Calculations on zeta-Ta4C3 (space group R-3m) with the RPA on formation and cohesion (on r2SCAN's orbitals) yield a formation energy by the RPA of -0.75 eV per atom and a cohesive energy by the RPA of 8.40 eV per atom.